## monoclinic SnC<sub>2</sub>O<sub>6</sub> (space group C2)
vdW-DF-cx results
CBM effective mass: 0.70 m_e